DFT results

Crystal, Space group, Functional, "Resistivity times mean free path, ρλ (mean over directions) [10⁻¹⁶ Ω m²]", "Resistivity times mean free path, ρλ (in the basal plane) [10⁻¹⁶ Ω m²]", "Resistivity times mean free path, ρλ (along c) [10⁻¹⁶ Ω m²]", Poisson's ratio (Hill average)
CuPtBa2, "R3m, No. 160", PBEsol, 17.97, 17.32, 19.44, 0.333